Simulation summary

Compound, Symmetry, Functional, G-modulus [GPa], Modulus of elasticity [GPa], measured
Fe2O3 (ferric oxide), "P-1, triclinic", r2SCAN+U, 67, 178, "Fe2O3 (R-3c): shear modulus = 91 GPa; Fe2O3 (hematite, R-3c): Young's modulus = 275 GPa"
YSc2O4, "Pm, monoclinic", r2SCAN, 95, 240, -
rock-salt strontium oxide, "Fm-3m, cubic", r2SCAN, 60, 148, "shear modulus = 58.72 GPa (rock salt, single crystal, 300 K, Hill average from single-crystal constants, ultrasonic pulse), Young's modulus = 143 GPa (cubic, 293 K, polycrystal average from single-crystal data)"
KNaW2O6, "P4/mmm, tetragonal", r2SCAN, 124, 314, -
AlV2F9, "P-3m1, trigonal", r2SCAN+U, 58, 150, -
Al2Ge2O7, P2/m, r2SCAN, 120, 302, -
KFeO2 (potassium ferrite), "Pbca, orthorhombic", r2SCAN+U, 26, 69, -
TeO2 (tellurium dioxide), "P21/c, monoclinic", r2SCAN+D4, 17, 43, "TeO2 (P41212): Young's modulus = 45 GPa; TeO2 (paratellurite, P41212): shear modulus = 20.4 GPa (298 K, isotropic average)"
NaLiS, "Pnma, orthorhombic", r2SCAN+rVV10, 29, 71, -
LuNi3H, Pm-3m, r2SCAN, 61, 163, -
MnFe3ScIn3O12, "Pmma, orthorhombic", r2SCAN+U+rVV10, 74, 197, -
Bi3ZrIr4O14, "R-3m, rhombohedral", r2SCAN, 96.6, 252, -